Simulation summary

Q: What does r2SCAN-D4/SMD//B3LYP-D4 with no outer waters give for the aqueous conversion of [VOF(OH)2] (tetrahedral, singlet) to [VO2F(H2O)3] (octahedral, singlet) (balanced by liquid water) (remark: not checked against measurements)?
A: The standard Gibbs free energy change at 25 °C is 28.3 kJ/mol.

Task: estimate the ωB97M-V/SMD//B3LYP-D4 with no outer waters result for the aqueous conversion of [V(OH)2(H2O)4]⁺ (octahedral, triplet) to [V(OH)2(H2O)3]⁺ (trigonal bipyramidal, triplet) (balanced by liquid water) (remark: not checked against measurements).
Answer: standard Gibbs free energy change at 25 °C 5.2 kJ/mol